DFT results

La4SnGeN in Cmcm was studied in r2SCAN, where its Sn 5p electron count per atom (filled states) equals 3.1, its normalized first moment of the occupied Sn 5p projected density of states about EF equals -1.68 eV, its Ge 4s electron count per atom (filled states) equals 1.4, its normalized first moment of the occupied Ge 4s projected density of states about EF equals -7.87 eV, its Ge 4p electron count per atom (filled states) equals 3.1 and its normalized first moment of the occupied Ge 4p projected density of states about EF equals -1.70 eV.

monoclinic PdNb2Se4S2 in C2/m was studied in r²SCAN+rVV10, where its Pd 4d electron count per atom (filled states) equals 8.9, its normalized first moment of the occupied Pd 4d projected density of states about EF equals -3.43 eV, its Nb 4d electron count per atom (filled states) equals 4.0, its Se 4p electron count per atom (filled states) equals 4.3, its normalized first moment of the occupied Se 4p projected density of states about EF equals -3.14 eV and its S 3p electron count per atom (filled states) equals 4.4.

Within r2SCAN, cubic Sc6BBi2 in Fm-3m is found to have a Sc 3d electron count per atom (filled states) of 1.9, a normalized first moment of the occupied Sc 3d projected density of states about EF of -1.67 eV, a B 2p electron count per atom (filled states) of 2.8, a normalized first moment of the occupied B 2p projected density of states about EF of -2.01 eV, a Bi 6s electron count per atom (filled states) of 1.7 and a normalized first moment of the occupied Bi 6s projected density of states about EF of -11.77 eV.

Within r²SCAN+rVV10, Ta2NiS5 in Cmcm is found to have a Ni 3d electron count per atom (filled states) of 8.7, a normalized first moment of the occupied Ni 3d projected density of states about EF of -2.38 eV, a Ta 5d electron count per atom (filled states) of 3.7, a S 3p electron count per atom (filled states) of 4.5 and a normalized first moment of the occupied S 3p projected density of states about EF of -3.88 eV.

Within r2SCAN, ZrTiPd6 in P4/mmm is found to have a Zr 4d electron count per atom (filled states) of 2.8, a normalized first moment of the occupied Zr 4d projected density of states about EF of -3.86 eV, a Ti 3d electron count per atom (filled states) of 2.6, a normalized first moment of the occupied Ti 3d projected density of states about EF of -3.06 eV, a Pd 4d electron count per atom (filled states) of 9.3 and a normalized first moment of the occupied Pd 4d projected density of states about EF of -3.89 eV.

monoclinic Nb4Bi5AgO18 in Cm was studied in r2SCAN, where its Ag 4d electron count per atom (filled states) equals 9.9, its occupied Ag 4d band center relative to the valence band maximum equals -1.09 eV, its Bi 6s electron count per atom (filled states) equals 1.8, its occupied Bi 6s band center relative to the valence band maximum equals -8.51 eV, its Bi 6p electron count per atom (filled states) equals 1.3 and its occupied Bi 6p band center relative to the valence band maximum equals -3.98 eV.

Within r²SCAN+rVV10, monoclinic ordered Sc2BiSb0.5As0.5 in P2/m is found to have a Sb 5s electron count per atom (filled states) of 1.6, a normalized first moment of the occupied Sb 5s projected density of states about EF of -9.61 eV, a Sb 5p electron count per atom (filled states) of 4.0, a normalized first moment of the occupied Sb 5p projected density of states about EF of -2.75 eV, an As 4s electron count per atom (filled states) of 1.6 and a normalized first moment of the occupied As 4s projected density of states about EF of -10.98 eV.

orthorhombic Al2Ga3Sr3 in Pnma was studied in r2SCAN, where its Ga 4s electron count per atom (filled states) equals 1.3, its normalized first moment of the occupied Ga 4s projected density of states about EF equals -6.01 eV, its Ga 4p electron count per atom (filled states) equals 2.7, its normalized first moment of the occupied Ga 4p projected density of states about EF equals -1.77 eV, its Al 3p electron count per atom (filled states) equals 2.4 and its normalized first moment of the occupied Al 3p projected density of states about EF equals -2.74 eV.

hexagonal InHfPt2 in P63/mmc was studied in r2SCAN, where its In 5p electron count per atom (filled states) equals 2.4 and its normalized first moment of the occupied In 5p projected density of states about EF equals -3.62 eV.

Li4CuP6O18 in P1 was studied in r²SCAN+U, where its Cu 3d electron count per atom (filled states) equals 9.1, its occupied Cu 3d band center relative to the valence band maximum equals -3.02 eV, its P 3p electron count per atom (filled states) equals 1.1, its occupied P 3p band center relative to the valence band maximum equals -5.64 eV, its O 2p electron count per atom (filled states) equals 5.0 and its occupied O 2p band center relative to the valence band maximum equals -2.92 eV.

Within r2SCAN, Hf4ZnP in I422 is found to have a Hf 5d electron count per atom (filled states) of 3.2, a normalized first moment of the occupied Hf 5d projected density of states about EF of -1.61 eV, a Zn 3d electron count per atom (filled states) of 9.9, a normalized first moment of the occupied Zn 3d projected density of states about EF of -7.36 eV, a P 3p electron count per atom (filled states) of 3.8 and a normalized first moment of the occupied P 3p projected density of states about EF of -4.21 eV.

Within r2SCAN, orthorhombic GaInSr2S5 in Cmc21 is found to have a S 3p electron count per atom (filled states) of 5.0 and an occupied S 3p band center relative to the valence band maximum of -1.64 eV.

monoclinic Ga2Rb2Te3 in C2/m was studied in r²SCAN+rVV10, where its Rb 4p electron count per atom (filled states) equals 6.0, its occupied Rb 4p band center relative to the valence band maximum equals -11.38 eV, its Ga 4s electron count per atom (filled states) equals 1.2, its occupied Ga 4s band center relative to the valence band maximum equals -6.34 eV, its Ga 4p electron count per atom (filled states) equals 1.9 and its Te 5s electron count per atom (filled states) equals 1.7.

Within r2SCAN, monoclinic BiTiZr4 in C2/c is found to have a Bi 6p electron count per atom (filled states) of 3.6 and a normalized first moment of the occupied Bi 6p projected density of states about EF of -3.35 eV.

orthorhombic In2CaS4 in Cccm was studied in r2SCAN, where its In 5s electron count per atom (filled states) equals 0.9, its occupied In 5s band center relative to the valence band maximum equals -5.73 eV, its In 5p electron count per atom (filled states) equals 1.5, its S 3p electron count per atom (filled states) equals 4.8 and its occupied S 3p band center relative to the valence band maximum equals -1.81 eV.

tetragonal ZrHfSb in I4/mmm was studied in r2SCAN, where its Hf 5d electron count per atom (filled states) equals 3.1, its normalized first moment of the occupied Hf 5d projected density of states about EF equals -2.19 eV, its Zr 4d electron count per atom (filled states) equals 3.3, its normalized first moment of the occupied Zr 4d projected density of states about EF equals -1.68 eV, its Sb 5s electron count per atom (filled states) equals 1.4 and its normalized first moment of the occupied Sb 5s projected density of states about EF equals -10.57 eV.